Calculated properties

PSe2S3F (P1); rVV10; ΔE_f: -0.4 eV per atom
monoclinic GeIBr2 (C2/m), under 4 GPa pressure; HSE06+D3; V/N: 31 Å3/atom
rhombohedral ordered ZnS0.5Te0.5 (R3m), +1.8% shear deformation between [0001] and [1-100]; DD-r2SCANH; calculated minimum direct band gap: 1.563 eV
rhombohedral BeZnTe2 (R3m); PET-OMAD-S (machine-learned potential); average lattice thermal conductivity at 300 K: 21.37 W m-1 K-1; in-plane (⊥ c) lattice thermal conductivity at 300 K: 23.06 W m-1 K-1; κ_L,c(300 K): 17.98 W m-1 K-1; isotopically pure lattice thermal conductivity κ_pure at 300 K, averaged over x, y and z: 23.43 W m-1 K-1
trigonal ZrMo2SiC4 (P3m1); HSE06 hybrid DFT; lowest ω_opt(Γ) (< 0 if imaginary): 84.41 cm-1
CsSrInCl6 (P312); vdW-DF3-opt2 (remark: doubtful); hole effective mass m_h* harmonically averaged over directions: 7.951 m0
monoclinic SrLaO4 (Cm), (100) in-plane biaxial strain of +0.75%; SOGGA (remark: doubtful: the average over energy may be far from the value at the Fermi level itself, and can even change the other way); near-Fermi-level density of states (DOS, window half-width ≈ 0.2 eV): 1.111 states/eV per atom
orthorhombic CaLaSi2 (Amm2); DFT-LDA; V/N: 24 Å3/atom
triclinic MnSnF6 (P-1); HSE06 hybrid DFT (remark: not the ground state); calculated density: 3.698 g/cc; average nearest-neighbor distance ⟨d_NN⟩: 1.988 Å; lattice constant a: 5.624 Å; c-axis lattice parameter: 14.15 Å; mean bond length between the Mn site and its 4 nearest neighbours: 2.115 Å; vs observed: MnSnF6 (LiSbF6 type, R-3): density = 3.99 g/cm³ (from X-ray cell)
trigonal BaZnOSe (P3m1), cell parameters taken from BaZnOTe; DFT-LDA; calculated band gap E_g: 1.5 eV
tetragonal Ti2RuZn (P4/mmm); SCAN; near-Fermi-level density of states (DOS, window half-width ≈ 0.2 eV): 0.383 states/eV per atom; mean Fermi velocity ⟨v_F⟩: 3.221 10⁵ m/s
SSe2 (P41212); HSE06 hybrid DFT; calculated band gap E_g: 1.3 eV
monoclinic GeSbF5 (C2/c); vdW-DF3-opt1 (remark: doubtful: it includes the strain energy of another functional's geometry); ΔE_f: -2.2 eV per atom
monoclinic La6AsP3Se2 (C2), (100) in-plane biaxial strain of +2.4%; PET-OMat-S (machine-learned potential); V/N: 29 Å3/atom
tetragonal ZnZr (P4/nmm); r2SCAN meta-GGA; ΔE_f: -0.2 eV per atom
monoclinic PbSn2ZnSeS3 (Cm); r2SCAN+rVV10+SOC; ΔE_f: -0.6 eV per atom